DFT results

| crystal | space group | case | functional | remark | result |
|---|---|---|---|---|---|
| Pd5As | C2/m | r2SCAN structure, axes a < b < c | GGA-PBEsol | - | mean Fermi velocity 3.65 ×10⁵ m/s |
| transition state for gas-phase ligand exchange between WF6 and SiH2Cl2 to give WClF5 and SiH2ClF | - | on the singlet surface | ωB97X-D3(BJ) | - | W-F distance (breaking bond) 2.15 Å; W-F Mayer bond order (breaking bond) 0.41; Si-Cl distance (breaking bond) 2.37 Å; Si-Cl Mayer bond order (breaking bond) 0.59; W-Cl distance (forming bond) 2.49 Å; W-Cl Mayer bond order (forming bond) 0.67 |
| the gas-phase dissociation GaMe2(vinyl) → GaMe2 + C2H3 | - | - | ωB97M-V//ωB97X-D3(BJ) | not checked against measurements | bond dissociation energy at 0 K 3.61 eV |
| gas-phase DI process e⁻ + CoCl2(OH2) → 2e⁻ + CoCl2⁺ + H2O | - | - | ωB97M-V//ωB97X-D3(BJ) | not checked against measurements | thermochemical threshold energy at 0 K 11.52 eV |
| N2H4 adsorbed on Ru(0001) precovered with 0.6 cymene per nm² | - | 1.59 nm² cell, cymene: p-cymene | optB88-vdW//rev-vdW-DF2 | the same calculation in rev-vdW-DF2 missed its lab check on clean surfaces; the clean surface's cell may differ in width | change in adsorption energy from the clean surface (positive if weaker) 0.26 eV |
| β-ZrF4(100) | - | reaction Zr(Me2amd)* + F* + H(Me2amd)(g) → Zr(Me2amd)2* + HF(g) (Me2amd = N,N'-dimethylacetamidinate) at a top Zr atom (originally bonded to 6 F), 1.54 nm² cell | r2SCAN+rVV10 | not checked against measurements; a state may be metastable | reaction energy of the ligand's uptake 0.27 eV |
| amorphous InGaZnO4 | - | metal with the most spin at an O vacancy holding one H (charge 0; with one electron trapped on metals) | LAK on r2SCAN geometries | not checked against measurements; a learned potential made the glass; the isotropic part lacks core polarization; such forms are almost never the stable ones; most sites may ionize in a larger cell; some sites aren't minima in HSE06; some sites ionize in HSE06 | isotropic ¹¹⁵In hyperfine coupling (mean over 11 sites where that is In) 5372 MHz; isotropic ¹¹⁵In hyperfine coupling (lowest of 11 sites where that is In) 2123 MHz; isotropic ¹¹⁵In hyperfine coupling (highest of 11 sites where that is In) 8037 MHz; scatter (1σ) of the isotropic ¹¹⁵In hyperfine coupling (over 11 sites where that is In) 1841 MHz |
| intermediate complex in the ligand exchange WF6 + TiCl4 → WClF5 + TiCl3F in the gas phase | - | singlet, both breaking and forming bonds present | PW6B95-D3(BJ)//ωB97X-D3(BJ) | not checked against measurements | enthalpy at 298 K relative to the separated reactants 47.5 kJ/mol |